Calculated properties

Q: What does r²SCAN give for LaCu2Sn2 (space group C2/m)?
A: The n(Sn 5s) per atom summed over filled states is 1.4, the occupied Sn 5s band center relative to the Fermi level is -7.60 eV, the n(Sn 5p) per atom summed over filled states is 3.0 and the occupied Sn 5p band center relative to the Fermi level is -2.79 eV.

Task: estimate the r²SCAN result for YAu4In (space group P4/mmm, tetragonal).
Answer: unscreened intraband plasma energy 6.02 eV, minimum principal-axis bare plasma energy ħω_p,min 5.37 eV, energy of the lowest-lying plasmon 10.87 eV, Q_LSP (−ε′/ε″) at 633 nm 1.2, opaque-surface solar absorptance α_sol 26 % and T_lum (film thickness 10 nm) 36 %